Simulation summary

Crystal, Case, Method, Remark, Isotropic part of the ¹¹⁵In hyperfine tensor [MHz], Smallest-magnitude principal value of the ¹¹⁵In hyperfine tensor [MHz], A_mid(¹¹⁵In) (hyperfine principal value of intermediate magnitude) [MHz], ¹¹⁵In A-tensor principal value (largest by absolute value) [MHz]
amorphous InGaZnO4 of low density (5.53 g/cm³), "In atom (neighbours O at 2.05, 2.18, 2.20 and 2.31 Å; nearest metal Zn at 3.04 Å; 1.93 Å from the defect) with the most spin in its sphere at an O vacancy holding one H (charge 0; as H on metal; the missing O was bonded to 2 In and 1 Zn; nearest metals In at 1.9 Å, In at 2.3 Å, Zn at 2.4 Å, In at 3.2 Å and Zn at 3.3 Å)", HSE06 on r2SCAN geometries, not checked against measurements; a learned potential made the glass; this method's Ga and In couplings were 30 to 70% too small in two measured radicals; the isotropic part lacks core polarization; this form is never the stable one in HSE06, 4894, 4786, 4789, 5107